First-principles data

IrRh3 in I4/mmm, (100) surface, 7.6 Å film; r2SCAN+SOC; average DOS within approximately ±0.2 eV of the Fermi level 1.762 states/eV per atom
FeCo5 in #189; DFT-PBEsol; average DOS within approximately ±0.2 eV of the Fermi level 1.045 states/eV per atom; spin polarisation of the electronic states near the Fermi level -53.96 %; highest spin moment of any atom 2.398 Bohr magnetons
La3AuGa2 in #123, (110)-oriented surface, 7.9 Å film; DFT-r2SCAN; average DOS within approximately ±0.2 eV of the Fermi level 0.918 states/eV per atom
BaSr2Mg2In2 in #166; AM05; average DOS within approximately ±0.2 eV of the Fermi level 0.439 states/eV per atom
Ca2Au2Al, (100) film, about 15 Å thick (on the ordered crystal's own axes), with Hg for the outermost Au; DFT-HSE06; average DOS within approximately ±0.2 eV of the Fermi level 0.433 states/eV per atom
Mg4CuGa in #15, (001)-oriented surface, 4.8 Å film; r2SCAN+SOC; average DOS within approximately ±0.2 eV of the Fermi level 0.398 states/eV per atom
Sc4In2O in #139, (001)-oriented surface, 7.5 Å film; vdW-DF; average DOS within approximately ±0.2 eV of the Fermi level 0.607 states/eV per atom
Au2Cu in #139, (001)-oriented surface, 11.0 Å film; DFT-HSE06; average DOS within approximately ±0.2 eV of the Fermi level 0.264 states/eV per atom
NiSn2 in #62, (010)-oriented surface, 8.0 Å film; DFT (LDA); average DOS within approximately ±0.2 eV of the Fermi level 0.582 states/eV per atom
RhNi4 in #139, (001)-oriented surface, 8.7 Å film; r2SCAN+rVV10; average DOS within approximately ±0.2 eV of the Fermi level 1.285 states/eV per atom; spin polarisation of the electronic states near the Fermi level -69.26 %; highest spin moment of any atom 0.877 Bohr magnetons
Fe4Ni5, slab cut parallel to the (100) plane, about 11 Å thick ({110} on the underlying cubic axes), with Ru for the outermost Fe; DFT-PBEsol; average DOS within approximately ±0.2 eV of the Fermi level 1.263 states/eV per atom; spin polarisation of the electronic states near the Fermi level -34.85 %; highest spin moment of any atom 2.732 Bohr magnetons
TiTa2Ru4Al, slab cut parallel to the (110) plane, about 9 Å thick, with Ga for the outermost Al; DFT-PBEsol; average DOS within approximately ±0.2 eV of the Fermi level 0.553 states/eV per atom